First-principles data

| formula | symmetry | system | functional | result |
|---|---|---|---|---|
| In2O5Sr2 | I-42m | using the Ba2In2O5 cell parameters | DFT (PBEsol) | softest optical mode frequency at q = 0 (negative if unstable) 38.83 1/cm; average ε_∞ 4.502; directionally averaged long-wavelength refractive index 2.122; birefringence Δn (n_e − n_o) -0.023 |
| Ga2NiPdTi2 | P-6m2 | at p = 12 GPa | r2SCAN meta-GGA | theoretical VBM–CBM gap 0.00 eV |
| TaVGe | P-62m | - | MACE-MPA-0 (machine-learned potential) | Debye temperature from elastic constants 388.3 K |
| Ni3PdC | Pm-3m | - | HISS | D(E) averaged from about 0.2 eV below to about 0.2 eV above E_F 0.373 states/eV per atom |